Computed values

At the PBE level, LaFe2P2 [I4/mmm] shows an electronic density of states near the Fermi level (within about 0.2 eV) of 0.697 states/eV per atom.

At the PBE level, BaPb3S2O10 [Cm, #8] shows an enthalpy of formation of -1.65 eV per atom.

According to r²SCAN+D3(BJ), a freestanding sheet of InSbSe3 [R3m, #160] (2-layer-thick film) has an average nearest-neighbor distance of 2.758 angstrom, a geometric thickness (center to center of the outermost atoms) of 16.07 angstrom and a mean interlayer distance of 9.519 angstrom.

At the PBE level, the PdNiSn2(100) surface [Pmn2_1, #31] (5.8 Å thin film) (remark: doubtful: it includes the strain energy of another functional's geometry) shows a surface energy σ of 1.00 J/m^2.

At the PBE level, the NaTmO2(001) surface [I4_1/amd, #141] (10.3 Å thin film) shows an electron affinity χ of 3.58 eV.

At the LDA level, Ta10NbV [C2/m] shows an electronic density of states near the Fermi level (within about 0.4 eV) of 1.341 states/eV per atom.

According to rev-vdW-DF2, neutral V_Ga (site 1 of 4) in Ga4Se3S [P3m1, #156] (simulation box of 32 atoms) (remark: doubtful) has a total spin magnetic moment of the cell of 0.340 Bohr magnetons and a maximum site-projected spin moment of 0.039 Bohr magnetons.

As measured, SiO2 (amorphous) has a mean surface energy of 0.259 J/m² (296 K, surface in air, HF solution calorimetry). According to PBE, the β-cristobalite silicon(IV) oxide(110) surface [I-42d, #122] (7.1 Å thin film) has a surface energy σ of 1.90 J/m^2.

At the LDA level, the PtPdSe2S2(001) surface [P2_1/c, #14] (5.6 Å thin film) shows an electron affinity χ of 4.54 eV.

At the LDA level, a sheet of Bi4S3Te3 [Cm] (2 layers) shows an energy of cleavage of 0.39 J/m^2.

According to PBEsol, the MnFe2Co2(001) surface [Immm, #71] (12.3 Å thin film) (remark: doubtful) has an electronic density of states near the Fermi level (within about 0.2 eV) of 1.400 states/eV per atom, a spin polarisation in the vicinity of the Fermi level of -31.01 % and a maximum site-projected spin moment of 1.811 Bohr magnetons.

In experiments on undoped PbS (Fm-3m), the band gap is 0.42 eV (300 K). At the LDA (VWN) level, Se_S in B1 lead monosulfide (1/16 substitution) shows a calculated largest E_g near the Fermi energy of 0.289 eV and a calculated occupied-unoccupied gap of 0.289 eV.

At the r²SCAN level, Ta8NbWC10 [P2/m, #10] shows an average distance between Nb and its 6 nearest neighbours of 2.234 angstrom and an average distance between W and its 6 nearest neighbours of 2.214 angstrom.

Experiment gives bulk ZnS (2H, P63mc) a band gap of 3.91 eV (2 K, gap at Gamma). According to HSE06@PBE, the wurtzite zinc monosulfide(11-20) surface [P6_3mc, #186] (11.3 Å thin film) has a calculated smallest direct gap of 3.787 eV.

At the WC level, CoRu2Al3 [P-3m1, #164] shows a ΔH_mix relative to RuAl (Pm-3m) and CoAl (Pm-3m) of -2.623 meV/atom.

At the PBEsol level, Ti2Ta2NbVC6 [Amm2, #38] (remark: doubtful: it relaxed to a cell whose proportions differ from the given one's by over 8%) shows an electronic density of states near the Fermi level (within about 0.4 eV) of 0.384 states/eV per atom.

At the LDA level, NiClI [R3m, #160] shows an enthalpy of formation of -0.52 eV per atom.

At the r²SCAN level, Sb2MnFeO6 [R3, #146] (remark: not the ground state; doubtful) shows an electronic density of states near the Fermi level (within about 0.4 eV) of 0.398 states/eV per atom and a spin polarisation in the vicinity of the Fermi level of -43.10 %.

At the LDA level, the CoPd(11-20) surface [R-3m, #166] (6.7 Å thin film) shows a vacuum work function of 4.66 eV.

At the optB86b-vdW level, neutral V_Zn in Mg5ZnO6 [Amm2, #38] (48-atom simulation cell, with respect to the elemental phases) (remark: doubtful: it includes the strain energy of another functional's geometry) shows a formation energy of 4.88 eV.

At the PBE level, InYAl2N4 [P3m1] shows a unit cell dimension a of 3.396 angstrom, a c of 11.06 angstrom, a crystallographic density D_x of 4.714 g cm⁻³, an average nearest-neighbor distance of 1.983 angstrom and an average distance between In and its 4 nearest neighbours of 2.143 angstrom.

According to PET-OMat-S (machine-learned potential), In substituting for Si in GeSiO4 [I-4] (1 in 5) has a ΔE_sub of 6.37 eV.

According to SCAN, K_Ba in Ba2TaSnO6 [P4/mmm, #123] (x_K = 25%) has an electronic density of states near the Fermi level (within about 0.4 eV) of 0.078 states/eV per atom.

At the PBE0 level, Sb substituting for Si in MnSiN2 [Pna21] (1 in 8) shows a calculated occupied-unoccupied gap of 1.720 eV, a total spin magnetic moment of the cell of 1 Bohr magnetons and a maximum site-projected spin moment of 4.026 Bohr magnetons.